With PBE0@PBE, we obtain for SnGeSSe (11-20) [R3m] (6.0 Å film) a calculated band gap of 1.9 eV.
With LDA, we obtain for the (010) surface of Cd2ZnSTe2 [Imm2] (8.6 Å film) an E_vac − E_VBM of 5.3 eV.